Computed values

Crystal & Space group & System & Method & Work function [eV] \\
\hline
Mo8WTa3 & Immm & (001) surface, film thickness 9.5 Å & BLYP & 3.31 \\